{"formula": "neutral Mg atom interacting with a neutral Zn atom in vacuum", "case": "lowest electronic state found, head-on collision, by centre-of-mass energy", "xc": "scalar-relativistic Hartree-Fock", "remark": "not checked against measurements", "r_min(E = 1 eV) [Å]": 2.445, "r_min(E = 3 eV) [Å]": 2.007, "r_min(E = 10 eV) [Å]": 1.515, "r_min(E = 30 eV) [Å]": 1.167, "r_min(E = 100 eV) [Å]": 0.887, "r_min(E = 300 eV) [Å]": 0.667}